First-principles data

## Sn2ZnO3 (#59), freestanding sheet, 1-layer slab
HSE06+D3 results
calculated smallest direct gap: 3.669 eV

## HfCo2Ga5 (100) (#139), slab thickness = 9.8 Å
r2SCAN results
density of states within about 0.2 eV of the Fermi level: 0.422 states/eV per atom
spin polarisation near the Fermi level: -12.46 %
largest spin moment on one atom: 1.579 μB

## UW3N8 (#221)
PBEsol results
calculated band gap: 0.00 eV

## double perovskite La2MnNiO6 (#14)
HSE06 results
formation energy: -2.69 eV/atom

## Pb7Se6Te (#166), neutral lead monovacancy (site 3 of 4), 42 atoms per supercell, pure elements as reference
HSE06 results
remark: doubtful: it includes the strain energy of another functional's geometry
formation energy: 2.56 eV

## Zr5Ti3Au2Ag2 (#44)
PBEsol results
formation energy: -0.23 eV/atom

## Cs3Au2I (#123), neutral gold monovacancy, 24 atoms/cell
DD-RSH-CAM results
calculated gap between filled and empty levels: 0.000 eV

## La2YLuO6 (#14), hafnium atom occupying a lutetium lattice site, substituted fraction x = 1/4
optB88-vdW results
remark: doubtful: it includes the strain energy of another functional's geometry
substitution energy: 1.52 eV

## ScIn6GaN8 (#12), neutral scandium-on-indium antisite (site 3 of 3), 32 atoms/cell
M05-2X results
calculated widest gap near the Fermi level: 4.887 eV
calculated gap between filled and empty levels: 4.887 eV

## La3Al4 (#71)
PBEsol results
density of states within about 0.4 eV of the Fermi level: 1.074 states/eV per atom
shear modulus (Hill average): 14.60 GPa
Young's modulus (Hill average): 39.68 GPa
highest zone-centre vibration of the computed cell: 363.5 cm⁻¹
Poisson's ratio (Hill average): 0.359
longitudinal speed of sound in a polycrystal: 3.773 km/s

## MoSiC2 (#115), neutral carbon monovacancy, 32 atoms per supercell, pure elements as reference
r2SCAN results
formation energy: 0.35 eV

## Y12Ni6Sn (#204), neutral yttrium monovacancy, 38 atoms/cell
HSE06 results
density of states within about 0.4 eV of the Fermi level: 0.648 states/eV per atom

## Ti4C2SbP (#187), lead atom occupying an antimony lattice site, substituted fraction x = 1/4
HSE06 results
density of states within about 0.4 eV of the Fermi level: 0.349 states/eV per atom

## Y2NiZn (110) (#123), slab thickness = 4.8 Å
HSE06 results
remark: doubtful: it includes the strain energy of another functional's geometry
surface energy: 1.08 J/m2

## PdPtGe (I-4m2)
r2SCAN+SOC results
remark: doubtful: it includes the strain energy of another functional's geometry
formation energy: -0.43 eV/atom

## YPtAs (#194), neutral native arsenic interstitial, 36 atoms/cell
r2SCAN+SOC results
density of states within about 0.4 eV of the Fermi level: 0.251 states/eV per atom

## InAl5Te3Se3 (Cm)
PET-OMAD-S+D3(BJ) (machine-learned potential) results
formation energy: -0.39 eV/atom

## Au5SnAs2 (Immm)
rev-vdW-DF2 results
remark: doubtful: it includes the strain energy of another functional's geometry
formation energy: 0.15 eV/atom

## Pt5Pd (110) (#123), slab thickness = 5.9 Å
HSE06 results
work function: 5.63 eV

## Mn3Al2B2 (100) (#65), slab thickness = 4.3 Å
mTASK results
density of states within about 0.2 eV of the Fermi level: 0.319 states/eV per atom
spin polarisation near the Fermi level: 26.05 %
largest spin moment on one atom: 4.232 μB

## NbNiAs (Pnma), (001) surface, 3.6 Å film
r2SCAN results
mean distance to the nearest neighbour: 2.404 Å
distance between the film's outermost nuclei: 2.425 Å
shortest distance between two atoms: 2.299 Å

## BaAgSbSe3 (P21/m), (010) surface, 6.3 Å film
optB88-vdW results
calculated band gap: 0.82 eV

## La2Rh2Pd (#127)
HISS results
calculated band gap: 0.00 eV

## WRuCu2Al6 (Amm2), (010) surface, 6.4 Å film
r2SCAN results
mean distance to the nearest neighbour: 2.539 Å
distance between the film's outermost nuclei: 4.941 Å
shortest distance between two atoms: 2.411 Å